Calculations on In2Au3Ba (Cmcm) with r2SCAN meta-GGA yield a reflectance at a wavelength of 450 nm of 56 %, a reflectance at a wavelength of 550 nm of 57 %, a reflectance at a wavelength of 633 nm of 64 % and a reflectance at a wavelength of 650 nm of 64 %. With r2SCAN meta-GGA, we obtain for Zn15Ag (P-6m2) a reflectance at a wavelength of 450 nm of 83 %, a reflectance at a wavelength of 550 nm of 78 %, a reflectance at a wavelength of 633 nm of 75 % and a reflectance at a wavelength of 650 nm of 75 %. With r²SCAN+rVV10, we obtain for BiSnZnSb (R3m) a reflectance at a wavelength of 450 nm of 47 %, a reflectance at a wavelength of 550 nm of 40 %, a reflectance at a wavelength of 633 nm of 38 % and a reflectance at a wavelength of 650 nm of 38 %. Calculations on AlCu8Si2 (Immm) with r2SCAN meta-GGA yield a reflectance at a wavelength of 450 nm of 52 %, a reflectance at a wavelength of 550 nm of 55 %, a reflectance at a wavelength of 633 nm of 65 % and a reflectance at a wavelength of 650 nm of 68 %. With r2SCAN meta-GGA, we obtain for NiHfP2 (P4/nmm) a reflectance at a wavelength of 450 nm of 51 %, a reflectance at a wavelength of 550 nm of 52 %, a reflectance at a wavelength of 633 nm of 55 % and a reflectance at a wavelength of 650 nm of 57 %. Calculations on CuIr2Rh (P4mm) with r2SCAN meta-GGA yield a reflectance at a wavelength of 450 nm of 72 %, a reflectance at a wavelength of 550 nm of 76 %, a reflectance at a wavelength of 633 nm of 76 % and a reflectance at a wavelength of 650 nm of 77 %. Calculations on Zn5Pt (Cmmm) with r2SCAN meta-GGA yield a reflectance at a wavelength of 450 nm of 66 %, a reflectance at a wavelength of 550 nm of 73 %, a reflectance at a wavelength of 633 nm of 69 % and a reflectance at a wavelength of 650 nm of 69 %. With r2SCAN meta-GGA, we obtain for Cu2Co3La (P6/mmm) a reflectance at a wavelength of 450 nm of 57 %, a reflectance at a wavelength of 550 nm of 59 %, a reflectance at a wavelength of 633 nm of 57 % and a reflectance at a wavelength of 650 nm of 56 %. With r2SCAN meta-GGA, we obtain for Al4NiCa (Pmma) a reflectance at a wavelength of 450 nm of 65 %, a reflectance at a wavelength of 550 nm of 64 %, a reflectance at a wavelength of 633 nm of 63 % and a reflectance at a wavelength of 650 nm of 63 %. Calculations on Zn3CaBa2Ge4 (P-4m2) with r2SCAN meta-GGA yield a reflectance at a wavelength of 450 nm of 51 %, a reflectance at a wavelength of 550 nm of 45 %, a reflectance at a wavelength of 633 nm of 49 % and a reflectance at a wavelength of 650 nm of 49 %. With r2SCAN meta-GGA, we obtain for Ca2Ni2Ge (Fdd2) a reflectance at a wavelength of 450 nm of 43 %, a reflectance at a wavelength of 550 nm of 51 %, a reflectance at a wavelength of 633 nm of 53 % and a reflectance at a wavelength of 650 nm of 54 %. With r2SCAN meta-GGA, we obtain for Nb8W2Mo (C2/m) a reflectance at a wavelength of 450 nm of 57 %, a reflectance at a wavelength of 550 nm of 58 %, a reflectance at a wavelength of 633 nm of 60 % and a reflectance at a wavelength of 650 nm of 61 %.